TaW2Mo2N5 [P-6m2], neutral missing N atom (V_N) (next to 6 W), 40 atoms/cell; GGA-PBEsol; average DOS within approximately ±0.4 eV of the Fermi level 0.441 states/eV per atom
SnPtS2Se2 [P-3m1], neutral S self-interstitial (S_i), 24 atoms/cell; LDA; average DOS within approximately ±0.4 eV of the Fermi level 0.151 states/eV per atom
BaAlSi [P-6m2]; revTPSS; average DOS within approximately ±0.4 eV of the Fermi level 0.535 states/eV per atom
LaPt4In [F-43m], neutral In-on-Pt antisite (In_Pt), 24 atoms/cell; GGA-PBEsol; average DOS within approximately ±0.4 eV of the Fermi level 0.479 states/eV per atom
A15 Ti3Ir, neutral missing Ti atom (V_Ti), 32 atoms/cell; GGA-PBE; average DOS within approximately ±0.4 eV of the Fermi level 1.325 states/eV per atom
TiWN [P31m], neutral W-on-Ti antisite (W_Ti), 27 atoms/cell; GGA-PBE; average DOS within approximately ±0.4 eV of the Fermi level 0.488 states/eV per atom
Hf4CN2 [I4/mmm], substitutional O impurity at the N site (O_N), 1 out of 10; r²SCAN; average DOS within approximately ±0.4 eV of the Fermi level 0.401 states/eV per atom
Sc6GaTe2 [P-62m]; GGA-PBEsol; average DOS within approximately ±0.4 eV of the Fermi level 1.084 states/eV per atom
TiWSi4 [F222]; GGA-PBE; average DOS within approximately ±0.4 eV of the Fermi level 0.348 states/eV per atom
IrPdSi2 [Pmn2_1]; GGA-PBEsol; average DOS within approximately ±0.4 eV of the Fermi level 0.191 states/eV per atom; Hill-averaged shear modulus G_H 99.12 GPa; VRH-averaged elastic modulus E 256.6 GPa; Poisson's ratio ν_H in the Hill approximation 0.294
Ba2TaSnO6 [P4/mmm], substitutional K impurity at the Ba site (K_Ba), x_K = 25%; r²SCAN; average DOS within approximately ±0.4 eV of the Fermi level 0.081 states/eV per atom
CsCl-type CoSi [Pm-3m], Fe substituting for Co, 1 in 16; rSCAN; average DOS within approximately ±0.4 eV of the Fermi level 0.251 states/eV per atom; near-E_F spin polarization -11.37 %; highest spin moment of any atom 1.282 μ_B
rock-salt TiC [Fm-3m]; r²SCAN+rVV10; average DOS within approximately ±0.4 eV of the Fermi level 0.135 states/eV per atom
Ti2CO [R-3m], N substituting for C, 1 in 7; GGA-PBE; average DOS within approximately ±0.4 eV of the Fermi level 0.397 states/eV per atom
Ga3AlN3As [P3m1], O substituting for N (site 3 of 3), 1 in 12; LDA; average DOS within approximately ±0.4 eV of the Fermi level 0.145 states/eV per atom
Ga3N2As [P3m1], substitutional Si impurity at the N site (Si_N) (site 1 of 2), 1 out of 8; WC; average DOS within approximately ±0.4 eV of the Fermi level 0.099 states/eV per atom
BaSrIrO4 [I4mm]; r²SCAN+rVV10 (remark: doubtful); average DOS within approximately ±0.4 eV of the Fermi level 0.420 states/eV per atom
IrPtSi2 [Pmn2_1]; GGA-PBEsol; average DOS within approximately ±0.4 eV of the Fermi level 0.148 states/eV per atom
LiFeP [P4/nmm]; TPSS; average DOS within approximately ±0.4 eV of the Fermi level 0.496 states/eV per atom
NbMo2CrN4 [P-6m2], substitutional In impurity at the Cr site (In_Cr), 1 out of 4; GGA-PBE; average DOS within approximately ±0.4 eV of the Fermi level 0.363 states/eV per atom
SnHgSeTe [Pm], As substituting for Se (next to 1 Hg and 5 Sn), under -1.6% of biaxial strain in the (100) plane ({100} on the underlying tetragonal axes), 25% As; LDA; average DOS within approximately ±0.4 eV of the Fermi level 0.352 states/eV per atom
TiMoAl6 [C2/m], substitutional Pb impurity at the Mo site (Pb_Mo), 1 out of 6; GGA-PBEsol; average DOS within approximately ±0.4 eV of the Fermi level 0.364 states/eV per atom
WVS2Se2 [P3m1], P substituting for S (next to 3 V), 25% P; LDA (VWN); average DOS within approximately ±0.4 eV of the Fermi level 0.408 states/eV per atom
cubic TaC; GGA-PBEsol (remark: doubtful); average DOS within approximately ±0.4 eV of the Fermi level 0.318 states/eV per atom
ordered Mg0.5Cd0.5 [Pmma]; GGA-PBE (remark: doubtful); average DOS within approximately ±0.4 eV of the Fermi level 0.300 states/eV per atom
PbSnSe2Te [R3m]; r²SCAN; average DOS within approximately ±0.4 eV of the Fermi level 0.405 states/eV per atom
VSi3C4 [P3m1], neutral missing Si atom (Va_Si) (site 2 of 3), 32 atoms/cell; GGA-PBEsol; average DOS within approximately ±0.4 eV of the Fermi level 0.317 states/eV per atom; near-E_F spin polarization 10.83 %; net magnetic moment of the simulation cell (spin only) 1.538 μ_B; highest spin moment of any atom 0.335 μ_B
ReRuB4 [P-6m2], neutral Re vacancy, 24-atom cell; r²SCAN; average DOS within approximately ±0.4 eV of the Fermi level 0.302 states/eV per atom
TaWS2Se2 [P3m1]; PBE+D3(BJ) (remark: doubtful); average DOS within approximately ±0.4 eV of the Fermi level 0.355 states/eV per atom
Co2SiO4 [Fd-3m]; GGA-PBE; average DOS within approximately ±0.4 eV of the Fermi level 0.596 states/eV per atom; near-E_F spin polarization -97.96 %; highest spin moment of any atom 2.593 μ_B [lab value: Co2SiO4 (olivine, Pnma): ordered moment = 3.86 μB (single crystal, for Co, 2.5 K, Co1 site (0,0,0), total moment, single-crystal neutron diffraction)]
Sc2PBr3 [P4/mmm], neutral Br self-interstitial (Br_i), 24 atoms/cell; GGA-PBE; average DOS within approximately ±0.4 eV of the Fermi level 0.242 states/eV per atom
TaMoN2 [P-6m2], substitutional Nb impurity at the Ta site (Nb_Ta), 1 out of 9; r²SCAN; average DOS within approximately ±0.4 eV of the Fermi level 0.430 states/eV per atom